H2S adsorbed on Cl-terminated Si(100)-(2×1) with one Cl per dimer atom, coverage 0.85 per nm², intact; r2SCAN+rVV10; shortest nonbonded distance from adsorbate H to surface Cl 3.03 Å; largest change in S-H bond length on adsorption 0.001 Å